Calculated properties

We ran DFT (PBEsol) on Rh vacancy diffusion along the Σ3(111)[1-10] symmetric tilt grain boundary in CsCl-type RhAl (remark: not checked against measurements) and found that its segregation energy of the defect from the RhAl lattice interior (negative = trapped at the boundary) is -0.21 eV.